Computed values

[PBEsol] GeSi6C (Pm), under uniaxial strain of +1.6% in the [010] direction: density of states within about 0.2 eV of the Fermi energy = 0.090 states/eV per atom, total energy per atom referenced to zero strain = 1.898 meV per atom, uniaxial stress (+ tensile, − compressive) = 2.369 GPa